According to r2SCAN, NiSnTe [#31] has an atomic volume of 21.6 Å³/atom.